Simulation summary

cubic CoFe (space group Pm-3m, No. 221), under [111] uniaxial tensile stress / r2SCAN (remark: past the first instability in PBEsol) / σ_true at 20% tensile strain: 30.6 GPa / σ_true at 22.5% tensile strain: 31.2 GPa / σ_true at 25% tensile strain: 31.5 GPa / σ_true at 27.5% tensile strain: 31.7 GPa / σ_true at 30% tensile strain: 31.5 GPa / σ_true at 32.5% tensile strain: 31.2 GPa
aqueous Cd-S scission with HCl as the etching species (Cd(OH)(H2O)2-SH cluster for CdS), 1 M pre-complexed etchant, +3 explicit H2O, new metal-ligand bond forms first / ωB97M-V/SMD//B3LYP-D4 (remark: this method missed its lab check; includes the metal's uptake of water; the metal may hold too few waters) / complexation free energy at 25 °C (reactant complex minus separated reactants): -74.8 kJ mol⁻¹ / ΔG of TS1 for Cd-Cl bond formation at 25 °C with respect to the separate reactants: -69.9 kJ mol⁻¹ / ΔG(INT) relative to isolated reactants (bond unbroken, new metal-bound group other than H₂O, T = 25 °C): -89.8 kJ mol⁻¹ / Gibbs energy of the Cd–S cleavage transition state (TS2) at 25 °C measured from the reactants at infinite separation: -31.7 kJ mol⁻¹ / ΔG_PC relative to isolated reactants (T = 25 °C): -35.5 kJ mol⁻¹
gaseous Al(iBu)2, name: diisobutylaluminium / G0W0@ωB97X-D3(BJ)//ωB97X-D3(BJ) (remark: not checked against measurements) / vertical ionization energy from occupied level 13 (counted from the HOMO, degenerate levels as one): 15.0 eV / vertical ionization energy from occupied level 14 (counted from the HOMO, degenerate levels as one): 15.7 eV / vertical ionization energy from occupied level 15 (counted from the HOMO, degenerate levels as one): 18.6 eV / vertical ionization energy from occupied level 16 (counted from the HOMO, degenerate levels as one): 21.5 eV / vertical ionization energy from occupied level 17 (counted from the HOMO, degenerate levels as one): 22.2 eV / vertical ionization energy from occupied level 18 (counted from the HOMO, degenerate levels as one): 25.2 eV
SiFI(ads) → SiI(ads) + F(ads) on Ti5Si3(0001) with mixed Si/Ti termination / optB88-vdW//rev-vdW-DF2 (remark: the same calculation in rev-vdW-DF2 missed its lab check; the program warned about an electronic state; the barrier may be too low, as DFT didn't follow the whole path) / activation energy (E_a) relative to the adsorbed reactant state: 0.29 eV
Al(C2H5)2Cl(ads) → Al(C2H5)2(ads) + Cl(ads) on RuAl(110) with mixed Al/Ru termination / r2SCAN+rVV10//rev-vdW-DF2 (remark: the same calculation in rev-vdW-DF2 missed its lab check; the slab's lower magnetic state isn't used) / activation energy (E_a) relative to the adsorbed reactant state: 0.34 eV / E_TS − E(gas-phase reactant): -2.38 eV
hydroxylated m-HfO2(-111) with 2.3 terminal OH, 2.3 bridging OH and 2.3 H2O per nm², C atom (in C5H7O2; bonded to 3 H and C; C-C 1.49 Å) of reacted acetylacetone (enol) (split into C5H7O2 (on Hf) and H (on O)), adsorbed at a surface density of 0.76 × 10¹⁴ per cm² / r2SCAN ΔSCF on r2SCAN+rVV10 geometries (remark: not checked against measurements; other products may be lower) / shift in carbon 1s binding energy from that of carbon bonded to 3 H and one C and lying 1.50 Å from its heavy neighbour in gaseous acetylacetone (Hacac): -1.33 eV / initial-state part of the C 1s shift (relative to C bonded to 3 H and C in gaseous Hacac, 1.50 Å from its heavy neighbour): -0.16 eV / final-state (screening) part of the C 1s shift (relative to C bonded to 3 H and C in gaseous Hacac, 1.50 Å from its heavy neighbour): -1.17 eV
MgO (space group Fm-3m), Ba on Mg's site, neutral / HSE06 (partly with r2SCAN force constants) + T-matrix (remark: not checked against measurements) / lowest resonance frequency of phonon scattering from scattering phase shifts, sharp and broad resonances alike: 3.3 THz
orthorhombic Ta3N5, Mn_Ta, 8f Wyckoff site, 6 N neighbours, mean distance 2.09 Å / r2SCAN / unpaired-electron count n_unp at a net charge of +1: 1 / on-site magnetic moment of Mn in the +1 charge state, integrated over the PAW sphere: 1.71 μB
zinc-blende GaSb, Ar_i, each chemical potential set to the energy per atom of the pure element / r2SCAN+rVV10 with HSE06 band edges (remark: an unsure finite-size correction; a lower state may be missing; not checked against measurements) / ΔH_f (E_F = E_VBM + E_g/2): 3.17 eV / preferred defect charge q with the electron chemical potential at mid-gap: 0.00 e
In2O3 in the Ia-3 structure with 3.12% substitution of In by Bi (9.5×10²⁰ cm⁻³), periodically repeated neutral dopants, site with 6 O neighbors and point symmetry -3, r2SCAN lattice constants of the pristine host, no SOC / LAK on r2SCAN geometries (remark: not checked against measurements; another form is close in energy, and other methods may prefer it) / shift of the valence band maximum on doping, referenced to the host atomic cores: -0.026 eV / VBM spectral weight: 97 % / Bi share of the VB edge: 0.2 %
monoclinic Ga2O3, nearest-neighbor Ge_Ga–C_O pair, charge 0, spin 1/2, on the Ga site with 4 O at a mean 1.84 Å and the O site with 3 Ga at a mean 1.87 Å, about C1 symmetry, nucleus: O with 1 Ge at 1.81 Å and 3 Ga at 2.03 to 2.22 Å, 2.96 Å from the atom with the most spin / r2SCAN on HSE06 geometries / ¹⁷O quadrupolar coupling constant C_Q: -4.31 MHz / N↑ − N↓ in the atom's Voronoi cell: 0.010 electrons
zircon-type ZrSiO4, nearest-neighbor H_i–H_i pair, charge -1, spin 1/2, about C1 symmetry, nucleus: Zr with 8 O at 2.15 to 2.30 Å and 2 H at 2.29 to 2.46 Å, 3.63 Å from the atom with the most spin / PBEsol on HSE06 geometries (remark: hardly checked against measurements for such a metal; this charge is never the stable one; much of the isotropic part may be the PAW potential's error; the isotropic part is numerically unsure by about 3 MHz; the orbital term is left out, and may be large; the isotropic part lacks core polarization) / ⁹¹Zr isotropic hyperfine coupling constant: 28.4 MHz
reaction Ru(acac)2(CO)2* → Ru(acac)2(CO)* + CO* on Ru(0001) predosed with 23.9 B per nm², 1.59 nm² cell, acac: acetylacetonate / harmonic transition-state theory on optB88-vdW//rev-vdW-DF2 (remark: the same calculation in rev-vdW-DF2 missed its lab check on clean surfaces' barriers; the barrier may be too high, as the path starts above the reactants' lowest state; the saddle has no imaginary mode on a rigid slab; the surface itself rearranges; the search may have missed a lower arrangement of the layer; may be too fast, as any rise to the separated fragments isn't counted) / log₁₀ of the surface reaction probability per collision from the gas phase at 300 °C: -0.3
amorphous oxide of In and Zn in the atomic ratio 1:2, O atom (bonded to 2 In and 2 Zn; 2.67 Å from the defect) at an O vacancy (charge 0; the missing O was bonded to 4 Zn; nearest metals Zn at 1.6 Å, Zn at 1.7 Å, Zn at 1.8 Å, Zn at 2.4 Å and Zn at 3.4 Å) / r2SCAN (remark: such values missed their lab check; a learned potential made the glass) / C_Q(¹⁷O): -1.82 MHz / quadrupolar asymmetry parameter η_Q: 0.24
Si3H8_ad on the NiSi(111) facet terminated by both Ni and Si and already bearing CO at a surface density of 8.6 nm⁻², slab cell with a surface area of 1.16 nm² / r2SCAN+rVV10//rev-vdW-DF2 (remark: the same calculation in rev-vdW-DF2 missed its lab check on clean surfaces; the surface itself rearranges; an adsorbed state may be short-lived) / change in adsorption energy relative to the clean surface (positive = weaker binding): 0.18 eV
hexagonal GaN (space group P63mc, No. 186), gallium recoil atom, wurtzite lattice, 4 N nearest neighbours, simulation cell of 192 atoms at 0 K, initial velocity at roughly 3° to [000-1] and 69° to the direction towards a bonded neighbour, along a line passing 0.2 Å from the N atom 3.2 Å in front, a single 51.4 eV recoil event / r2SCAN molecular dynamics / kinetic energy of the primary knock-on atom at 5.66 fs: 49.22 eV / kinetic energy of the primary knock-on atom at 7.57 fs: 48.07 eV / kinetic energy of the primary knock-on atom at 11.44 fs: 44.62 eV / kinetic energy of the primary knock-on atom at 17.5 fs: 27.82 eV / kinetic energy of the primary knock-on atom at 26.08 fs: 9.96 eV / kinetic energy of the primary knock-on atom at 38.18 fs: 0.94 eV